PBEsol ΔSCF on HSE06 geometries gives a Hf atom (bonded to 2 H at 2.02 Å and 6 O at 2.10 to 2.40 Å; bonded to the added H; 1.4 Å into the monoclinic HfO2 from the interface) at an O vacancy with added 2 H (charge 0; 1.2 Å into the monoclinic HfO2 from the interface) in a stack of m-HfO2(001) on a-SiO2 (remark: atoms' shifts narrowly missed their lab check; one small model of the interface; the frozen core made Hf's shifts 21% too large in test molecules) a core-level Hf 4f binding-energy shift (relative to the same atom without the defect) of -0.18 eV, an initial-state part of the Hf 4f shift (relative to the same atom without the defect) of 0.03 eV and a final-state (screening) part of the Hf 4f shift (relative to the same atom without the defect) of -0.21 eV.
PBEsol ΔSCF on r²SCAN geometries predicts that an oxygen self-interstitial in m-HfO2 (charge -2, atom: Hf with 8 O at 2.05 to 2.36 Å, 2.1 Å from the defect) (remark: such values missed their lab check, which had only other elements; the frozen core may make Hf's shifts 10 to 20% too large) has a core-level Hf 4f binding-energy shift (relative to the perfect crystal) of -0.62 eV.
PBEsol ΔSCF on HSE06 geometries gives a Hf atom (bonded to 6 O at 1.98 to 2.22 Å; 2.3 Å from the defect's centre; 3.7 Å into the amorphous HfO2 from the interface) at an O vacancy (charge +2; 4.1 Å into the amorphous HfO2 from the interface) in a stack of all-amorphous HfO2-on-Al2O3 stack (remark: atoms' shifts narrowly missed their lab check; one small model of the interface; the frozen core made Hf's shifts 21% too large in test molecules) a core-level Hf 4f binding-energy shift (relative to the mean line inside the amorphous HfO2 without the defect) of 0.50 eV, an initial-state part of the Hf 4f shift (relative to the mean line inside the amorphous HfO2 without the defect) of 0.50 eV and a final-state (screening) part of the Hf 4f shift (relative to the mean line inside the amorphous HfO2 without the defect) of 0.00 eV.
PBEsol ΔSCF on r²SCAN geometries predicts that a zirconium–oxygen divacancy in ordered Hf0.5Zr0.5O2 [Pc, no. 7] (polar orthorhombic phase, Hf and Zr in alternate (001) planes, charge -2, on the O site with 2 Zr at 2.04 to 2.16 Å and 1 Hf at 2.13 Å, atom: Hf with 6 O at 2.00 to 2.16 Å, 2.3 Å from the defect) (remark: such values missed their lab check, which had only other elements; the frozen core may make Hf's shifts 10 to 20% too large) has a core-level Hf 4f binding-energy shift (relative to the perfect crystal) of -0.04 eV.
PBEsol ΔSCF on r²SCAN geometries gives a Hf atom (bonded to 6 O at 2.02 to 2.22 Å and 1 N at 2.59 Å; bonded to the added O; 2.6 Å into the monoclinic HfO2(010) from the electrode's outer plane) at interstitial O (2.1 Å into the monoclinic HfO2(010) from the electrode's outer plane) in a stack of TiN(001)/m-HfO2(010)/TiN(001) stack (remark: atoms' shifts narrowly missed their lab check; one small model of the interface; the stack has a lower, rebuilt form; includes a wider rearrangement of the stack; atoms move off their sites; without the defect, a final state screened by an electron from the metal, up to 1 eV under the poorly screened one; a final state screened by an electron from the metal, up to 1 eV under the poorly screened one; the frozen core made Hf's shifts 21% too large in test molecules) a core-level Hf 4f binding-energy shift (relative to the same atom without the defect) of 0.12 eV, an initial-state part of the Hf 4f shift (relative to the same atom without the defect) of -0.02 eV and a final-state (screening) part of the Hf 4f shift (relative to the same atom without the defect) of 0.14 eV.